Calculated properties

Compound  System  Functional  Remark  Molecular ΔE_ads (negative for binding) [eV]
non-crystalline SiO₂ with 4.1 surface OH groups per square nanometer  pivalic acid adsorbed, 1.45 nm² supercell  ωB97M-V//r2SCAN+rVV10  not checked against measurements; one patch of a glass that a learned potential made; the slab has a lower form  -1.30
pristine Cu(111)  RuO4 adsorbed on a full inhibitor layer of 1,3-dimethylimidazol-2-ylidene (bound by IMe → C5H7N2* + ½ H2; 3.4 per nm²), 1.48 nm² supercell  r2SCAN+rVV10  not checked against measurements; the inhibitors move aside, over an unknown barrier  -3.42
bare W(110)  (ethylcyclopentadienyl)(pyrrolyl)ruthenium adsorbed, 1.13 nm² cell  rev-vdW-DF2//r2SCAN+rVV10  this method missed its lab check on desorption; crowded by its periodic images; the adsorbed molecule has a nearly broken bond  -4.99
amorphous Si₃N₄ with surface densities of 4.3 NH₂ and 4.3 NH per nm²  tetrakis(ethylmethylamido)hafnium adsorbed, 2.33 nm² supercell  rev-vdW-DF2//r2SCAN+rVV10  not checked against measurements; one patch of a glass that a learned potential made; the slab has a lower form  -0.99